Calculated properties

trigonal Cs7Sc4VS12 (P3m1, trigonal) (start: r²SCAN) was studied in GW (G₀W₀@r2SCAN), where its computed Eg equals 3.0 eV.
Within r2SCAN, tetragonal Cr3B2 (P4/mbm, tetragonal) is found to have a D_calc of 6.64 g/cc, a cohesive energy (E_coh) of 4.87 eV atom⁻¹ and a density of states at the Fermi level of 0.658 per eV per atom. Experimentally, Cr3B2 (phase not stated) has a density of 6.13 g/cm³ (pycnometry).
Within r2SCAN, orthorhombic LaGe3N5 (Pna2_1, orthorhombic) is found to have a magnetic moment per atom of 0.0 Bohr magnetons per atom.
Within r2SCAN, tetragonal Ti4CoIr (P4/nbm, tetragonal) is found to have an E_f of -0.4 eV atom⁻¹.
Within r2SCAN, orthorhombic TiMnB4 (Pbam, orthorhombic) is found to have a K0 of 242 GPa.
Within r2SCAN+rVV10, trigonal Pt2ScInTe5 (P-3m1, trigonal) is found to have a D_calc of 8.41 g/cc, a decomposition energy ΔEd (compound minus competing phases) of 21 meV atom⁻¹, a cohesive energy (E_coh) of 4.23 eV atom⁻¹ and a density of states at the Fermi level of 0.21 per eV per atom.
Within r2SCAN+U, orthorhombic LaAuRuO4 (Pmc2_1, orthorhombic) is found to have an E_f of -1.8 eV atom⁻¹.
rhombohedral LiSr3RuO6 (R-3c, rhombohedral) was studied in r2SCAN, where its E_f equals -2.5 eV atom⁻¹.
Within r2SCAN+rVV10, tetragonal MgBeSi2N4 (I-4, tetragonal) is found to have a magnetic moment per atom of 0.0 Bohr magnetons per atom.
Within r2SCAN+U, monoclinic RbFeO2 (P2_1/c, monoclinic) is found to have an E_f of -1.8 eV atom⁻¹.
monoclinic MgV2Se4 (C2/c, monoclinic) was studied in HSE06+D3, where its computed Eg equals 0.9 eV.
VBSeS3 (P-1) was studied in r2SCAN+rVV10, where its mean atomic volume equals 20 A^3/atom.
Within r2SCAN+rVV10, hexagonal Y5Si3C (P6_3/mcm, hexagonal) is found to have a mean atomic volume of 22 A^3/atom.
monoclinic AlRuO4 (P2_1/c, monoclinic) was studied in HSE06, where its computed Eg equals 1.8 eV.
Within r2SCAN, monoclinic AuGaSe2 (C2, monoclinic) is found to have an E_f of -0.4 eV atom⁻¹.
monoclinic LaCu5Si (C2/m, monoclinic) was studied in r2SCAN, where its mean atomic volume equals 16 A^3/atom.